{"formula": "isolated In⁰–Hf⁰ atom pair", "case": "b = 0 trajectory on the lowest electronic state found, as a function of relative translational energy", "xc": "scalar-relativistic ωB97M-V", "remark": "not checked against measurements", "distance of closest approach at 300 eV [Å]": 0.971, "distance of closest approach at 1000 eV [Å]": 0.731, "distance of closest approach at 3000 eV [Å]": 0.538}
{"formula": "surface reaction SiH2F2_ads → SiH2F_ads + F_ads on single-crystal Mo(110)", "xc": "non-spin-polarized r2SCAN+rVV10//rev-vdW-DF2", "remark": "the same calculation in rev-vdW-DF2 missed its lab check; these minima needn't be the lowest", "forward activation energy from the local minimum immediately preceding the transition state [eV]": 0.553, "intrinsic reverse barrier from the local minimum adjoining the transition state on the product side [eV]": 0.534}